DFT results

orthorhombic C4H16Cl6N2Pt in Immm, #71, at 4 GPa; r2SCAN+D3(BJ); electron effective mass 1.06 electron masses
Pb2Hf2ZrO8 in C2/m; DFT-r2SCAN (remark: doubtful); electron effective mass 1.04 electron masses
orthorhombic Ga5AlP2As4 in Pmm2, #25; LDA+SOC; electron effective mass 0.06 electron masses
rhombohedral MgAl2S4 in R-3m, #166; vdW-DF3-opt2 (remark: doubtful); electron effective mass 0.26 electron masses
triclinic KGaBr6 in P1, #1, on the lattice of RbGaBr6; EV93 (remark: doubtful: the k-points may have missed a band edge, or a crossing of bands); electron effective mass 2.20 electron masses
rhombohedral K3TaSeTe3 in R3m, #160; DFT-PBEsol; electron effective mass 0.94 electron masses
orthorhombic CaN6 in Fddd, #70, -3.6% biaxial strain in the (100) plane, other dimensions held; DFT-HSE06; electron effective mass 0.77 electron masses
SnGe5SeTe5 in Cm; DFT-PBEsol (remark: doubtful); electron effective mass 0.20 electron masses